Computed values

Calculations on Y₃PdGa₅ (P6̄2m) with DFT-r2SCAN yield a principal component of the electric field gradient at the yttrium site of -4.78 ×10²¹ V/m², a η of the EFG at Y of 0.24 and a principal component of the electric field gradient at the palladium site of 0.03 ×10²¹ V/m².
With DFT-r2SCAN, we obtain for BaPt₂GaGe (I4mm) a plasma frequency of 5.07 eV, an rms Fermi velocity ⟨v_F²⟩^(1/2) of 6.77 ×10⁵ m/s, a ρ·λ of 14.0 ×10⁻¹⁶ Ω m², a lowest free-carrier plasma energy of 4.11 eV, a maximum plasma energy ħω_p of 5.49 eV and a ρ × λ (best axis) of 11.6 ×10⁻¹⁶ Ω m².
With DFT-HSE06, we obtain for Sr2PaCl8 (C2/m) a calculated smallest direct band-gap energy Eg,dir of 3.32 eV.
Calculations on perovskite SrUO₃ with DFT-HSE06 yield a calculated smallest direct band-gap energy Eg,dir of 2.41 eV.